Calculated properties

tetragonal Ag7Au5In2Sn2 [I-42m]
functional: PET-MAD-S 1.6 (machine-learned potential)
volume: 18.7 Å³ per atom

tetragonal FeNi2 [I4/mmm]
functional: DFT-PBE
lowest q = 0 optical phonon frequency ν_opt (minus sign if imaginary): 172.3 cm-1

Ga2Al4As2PSb3 [Pm]
functional: r2SCAN+D3(BJ)
arithmetic mean of the Voigt and Reuss shear moduli: 39.22 GPa
Young's modulus (Voigt–Reuss–Hill average): 98.38 GPa
Γ-point frequency of the computational cell's topmost phonon branch: 421.2 cm-1
ΔE_mix vs. Pm Ga2Al4As3Sb3 and Pm Ga2Al4P3Sb3: 1.659 meV per atom
Hill-averaged Poisson ratio: 0.254
empirical Vickers hardness estimate: 5.922 GPa

monoclinic CdZn3S3Se [Pm], Bi-for-Se substitution, 1 in every 4, with +1% equibiaxial strain parallel to (001) in the ordered crystal's frame
functional: DFT-PBEsol
remark: doubtful: the moment doesn't fit the electron count, so bands are partly filled on this k-mesh
computed largest Eg near the Fermi energy: 0.513 eV
computed energy separation between the highest filled and lowest empty states: 0.000 eV